DFT results

normal Si-O bond close to the 4H-SiC(11-20)/SiO2 interface, 0.2 Å into the 4H-SiC from interface 1, total charge 0, reaction: Si-O + H2O → Si-OH + H-O | RPBE (remark: one path at one site in one model; may include a change elsewhere in the stack; not checked against measurements) | forward activation energy 3.55 eV
a C dangling bond (backed by three Si) near the interface of Al2O3 on 4H-SiC(0001), 0.9 Å into the 4H-SiC from interface 2, the C face, (000-1), of 4H-SiC against Al2O3, total charge 0, reaction: C-H → bare C + H on a nearby anion | r2SCAN (remark: one path at one site in one model; a higher saddle may be missing; the same calculation in HSE06 missed its lab check) | forward activation energy 3.90 eV | activation energy of the reverse reaction 0.85 eV
Si3≡Si• dangling bond near the HfO2/Si(001) interface, 0.6 Å into the Si from interface 1, the upper (001) face of Si against HfO2, total charge -1, reaction: Si-H → H in one of that atom's back bonds | r2SCAN (remark: one path at one site in one model; a carrier stays in the bands, so the reacting atoms have another charge; the same calculation in HSE06 missed its lab check) | forward activation energy 1.42 eV | activation energy of the reverse reaction 0.10 eV | ΔE = E_final − E_initial 1.33 eV
O vacancy near the interface of SiO2 on Si-strained Si0.75Ge0.25(001), 5.7 Å into the amorphous SiO2 from interface 1, total charge 0, reaction: Si-Si + NH3 → Si-NH2 + H-Si | r2SCAN+rVV10 (remark: one path at one site in one model; an end point may not be fully relaxed; may include a change elsewhere in the stack; not checked against measurements) | forward activation energy 1.20 eV | activation energy of the reverse reaction 2.21 eV | ΔE = E_final − E_initial -1.01 eV
a regular Si-O bond near the interface of SiO2 on the polar faces of Al0.25Ga0.75N, 1.6 Å into the amorphous SiO2 from interface 1, the metal face, (0001), of Al0.25Ga0.75N against SiO2, total charge 0, reaction: Si-O + HF → Si-F + H-O | HISS (remark: one path at one site in one model; may include a change elsewhere in the stack; not checked against measurements) | forward activation energy 1.65 eV | activation energy of the reverse reaction 2.98 eV | ΔE = E_final − E_initial -1.33 eV
an N dangling bond (backed by two Ga and one Al) near the interface of Si3N4 on the polar faces of Al0.25Ga0.75N, 0.8 Å into the Al0.25Ga0.75N from interface 2, the N face, (000-1), of Al0.25Ga0.75N against Si3N4, total charge 0, reaction: N-H → bare N + H on a nearby anion | HSE06 (remark: one path at one site in one model; not checked against measurements) | forward activation energy 1.86 eV | activation energy of the reverse reaction 0.92 eV | ΔE = E_final − E_initial 0.94 eV
vacant O site near the interface of SiO2 on both polar faces of GaN, 1.1 Å into the amorphous SiO2 from interface 2, the N face, (000-1), of GaN against SiO2, total charge 0, reaction: Si-Si + HF → Si-F + H-Si | RPBE (remark: one path at one site in one model; more than one step, with one saddle converged; not checked against measurements) | forward activation energy 2.06 eV | activation energy of the reverse reaction 1.56 eV
normal Zr-O bond at the orthorhombic Hf0.5Zr0.5O2(100)/amorphous SiO2 interface, 0.6 Å into the orthorhombic Hf0.5Zr0.5O2 from interface 1, total charge 0, reaction: Zr-O + H2 → Zr-H + H-O | HISS (remark: one path at one site in one model; not checked against measurements) | forward activation energy 1.57 eV | activation energy of the reverse reaction 0.94 eV | ΔE = E_final − E_initial 0.64 eV
a regular Si-Si bond near the interface of SiO2 on relaxed Si0.25Ge0.75(001), 0.7 Å into the Si0.25Ge0.75 from interface 2, total charge 0, reaction: Si-Si + H2O → Si-OH + H-Si | r2SCAN+rVV10 (remark: one path at one site in one model; the bonds that change differ from those named; the reactants have a lower arrangement; not checked against measurements) | forward activation energy 1.72 eV | ΔE = E_final − E_initial 0.19 eV
DB_Si (back-bonded to 1 Ge + 1 O + 1 Si) in the near-interface region of SiO2/Si0.5Ge0.5(001) with Si0.5Ge0.5 strained in plane to Si, 0.7 Å into the Si0.5Ge0.5 from interface 2, total charge -1, reaction: Si-H + H in a bond of the channel → bare Si + H2 | HSE06 (remark: one path at one site in one model; the bonds that change differ from those named; this method missed its lab check) | forward activation energy 1.21 eV
a regular Si-Si bond near the interface of SiO2 on Si(001) (model 2), 1.9 Å into the Si from interface 1, total charge 0, reaction: Si-Si + HCl → Si-Cl + H-Si | r2SCAN (remark: one path at one site in one model; not checked against measurements) | forward activation energy 0.80 eV | activation energy of the reverse reaction 1.36 eV | ΔE = E_final − E_initial -0.56 eV
regular O atom near the interface of amorphous SiO2 on β-Ga2O3(-201), 1.0 Å into the β-Ga2O3 from interface 1, total charge +1, reaction: O-H → H on another O, sought towards the channel's middle | HISS (remark: one path at one site in one model; not checked against measurements) | forward activation energy 1.96 eV | activation energy of the reverse reaction 1.93 eV | ΔE = E_final − E_initial 0.03 eV
V_O defect in the interface region of a-HfO2 on a-SiO2, interface model 2, 1.8 Å into the amorphous HfO2 from interface 1, total charge 0, reaction: among the atoms of the O vacancy + H2, a step that breaks Hf-O, Hf-O, Hf-H, Hf-H, Hf-O and Hf-O and forms Hf-H, Hf-H, Hf-O and Hf-H | HSE06 (remark: one path at one site in one model; a more direct path may be much lower; not checked against measurements) | forward activation energy 0.52 eV | activation energy of the reverse reaction 1.31 eV
a Ge dangling bond (backed by two Ge and one O) near the interface of GeO2 on Ge(001), 0.9 Å into the Ge from interface 1, total charge 0, reaction: Ge-H + NH3 → Ge-NH2 + H2 | r2SCAN (remark: one path at one site in one model; the bonds that change differ from those named; an end point may not be fully relaxed; may include a change elsewhere in the stack; more than one step, with one saddle converged; the path dips below its start; not checked against measurements) | forward activation energy 1.40 eV
Ga DB backed by three N atoms near the GaN(0001)/HfO2 interface, 0.7 Å into the GaN from interface 1, the Ga face, (0001), of GaN against HfO2, total charge 0, reaction: Ga-H + H′2 → Ga-H′ + HH′ | HISS (remark: one path at one site in one model; not checked against measurements) | forward activation energy 1.56 eV | activation energy of the reverse reaction 1.56 eV | ΔE = E_final − E_initial 0.00 eV
an O vacancy near the interface of Al-doped HfO2/SiO2 on Si(001), 0.8 Å into the amorphous SiO2 from interface 2, the first interface of SiO2 with HfO2, total charge 0, reaction: Si-Si + HF → Si-F + H-Si | HISS (remark: one path at one site in one model; may include a change elsewhere in the stack; not checked against measurements) | forward activation energy 0.94 eV | activation energy of the reverse reaction 2.50 eV | ΔE = E_final − E_initial -1.56 eV
regular Si-O bond near the interface of HfO2/SiO2 on a Si0.75Ge0.25(001) layer strained to Si, 0.5 Å into the amorphous SiO2 from interface 1, the upper (001) face of Si0.75Ge0.25 against SiO2, total charge 0, reaction: Si-O + HCl → Si-Cl + H-O | HISS (remark: one path at one site in one model; an end point may not be fully relaxed; not checked against measurements) | forward activation energy 0.73 eV | activation energy of the reverse reaction 0.82 eV | ΔE = E_final − E_initial -0.09 eV
a Ge dangling bond (backed by two Ge and one O) near the interface of HfO2 on Ge(001), 0.4 Å into the Ge from interface 2, the lower (001) face of Ge against HfO2, total charge 0, reaction: Ge• + H2O → Ge-OH + H | HISS (remark: one path at one site in one model; the start was held apart, and is no minimum; the released atom ends up bonded, not free; may include a change elsewhere in the stack; more than one step, with one saddle converged; the path dips below its start; not checked against measurements) | forward activation energy 0.83 eV
near-interface O vacancy in Al2O3/Al0.25Ga0.75N(0001), 4.8 Å into the amorphous Al2O3 from interface 1, the Ga face, (0001), of Al0.25Ga0.75N against Al2O3, total charge +2, reaction: H in the O vacancy + H on a nearby anion → the vacancy + H2 | HISS (remark: one path at one site in one model; not checked against measurements) | forward activation energy 1.35 eV | activation energy of the reverse reaction 0.43 eV | ΔE = E_final − E_initial 0.92 eV
a regular Ga-O bond near the interface of Al2O3 on In0.5Ga0.5As(110), 0.0 Å into the amorphous Al2O3 from interface 1, the upper (110) face of In0.5Ga0.5As against Al2O3, total charge 0, reaction: Ga-O + H2 → Ga-H + H-O | RPBE (remark: one path at one site in one model; not checked against measurements) | forward activation energy 0.69 eV | activation energy of the reverse reaction 0.21 eV | ΔE = E_final − E_initial 0.48 eV
an O dangling bond (backed by one Al and one H) near the interface of amorphous Al2O3 on monolayer WSe2, 0.9 Å into the amorphous Al2O3 from interface 2, total charge 0, reaction: O-H + H′2 → O-H′ + HH′ | HISS (remark: one path at one site in one model; an end point may not be fully relaxed; more than one step, with one saddle converged; not checked against measurements) | forward activation energy 1.79 eV | activation energy of the reverse reaction 1.79 eV
oxygen vacancy near the a-La2O3/a-SiO2 interface, 5.9 Å into the amorphous SiO2 from interface 1, total charge 0, reaction: Si-Si + HF → Si-F + H-Si | HISS (remark: one path at one site in one model; an end point may not be fully relaxed; not checked against measurements) | forward activation energy 1.13 eV | activation energy of the reverse reaction 2.96 eV | ΔE = E_final − E_initial -1.83 eV
Ge3≡Ge• dangling bond near the SiO2/Ge(001) interface, 1.1 Å into the Ge from interface 2, total charge 0, reaction: Ge-H → bare Ge + H in a nearby bond | HSE06 (remark: one path at one site in one model; not checked against measurements) | forward activation energy 1.98 eV
three-Ga-backed As dangling-bond trap near the HfO2-on-GaAs(110) interface, 1.2 Å into the GaAs from interface 2, the lower (110) face of GaAs against HfO2, total charge 0, reaction: As-H → bare As + H in a nearby bond | RPBE (remark: one path at one site in one model; the bonds that change differ from those named; not checked against measurements) | forward activation energy 1.21 eV | activation energy of the reverse reaction 1.21 eV | ΔE = E_final − E_initial 0.00 eV
regular Si–N bond in the interfacial region of Si3N4 on Si(001), 1.7 Å into the amorphous Si3N4 from interface 2, total charge 0, reaction: among the atoms of Si-N + H2, a step that breaks H-H and forms Si-H and N-H | RPBE (remark: one path at one site in one model; a more direct path may be much lower; not checked against measurements) | forward activation energy 2.27 eV | activation energy of the reverse reaction 1.18 eV
missing O atom near the interface of noncrystalline Al2O3 with the β-Ga2O3(-201) surface, 1.0 Å into the amorphous Al2O3 from interface 2, total charge 0, reaction: the O vacancy + H2 → 2 H on its cations | RPBE (remark: one path at one site in one model; not checked against measurements) | forward activation energy 0.98 eV | activation energy of the reverse reaction 2.52 eV | ΔE = E_final − E_initial -1.55 eV
near-interface oxygen vacancy in the Al2O3/In-terminated InP(001) stack, 1.1 Å into the amorphous Al2O3 from interface 1, the upper cation-terminated (001) face of InP against Al2O3, total charge +1, reaction: H in the O vacancy → the vacancy + H on a nearby anion | HSE06 (remark: one path at one site in one model; not checked against measurements) | forward activation energy 0.80 eV
V_O near the a-SiO2/1L-MoS2 interface, 2.5 Å into the amorphous SiO2 from interface 1, total charge 0, reaction: Si-Si + NH3 → Si-NH2 + H-Si | HISS (remark: one path at one site in one model; not checked against measurements) | forward activation energy 1.44 eV | activation energy of the reverse reaction 2.95 eV | ΔE = E_final − E_initial -1.51 eV
Si dangling bond (backed by one Ge, one O and one Si) near the interface of HfO2/SiO2 on Si0.5Ge0.5(001) strained to Si, 0.7 Å into the Si0.5Ge0.5 from interface 1, the upper (001) face of Si0.5Ge0.5 against SiO2, total charge +1, reaction: Si-H + H in a bond of the channel → bare Si + H2 | r2SCAN (remark: one path at one site in one model; the same calculation in HSE06 missed its lab check) | forward activation energy 0.79 eV | activation energy of the reverse reaction 0.72 eV | ΔE = E_final − E_initial 0.06 eV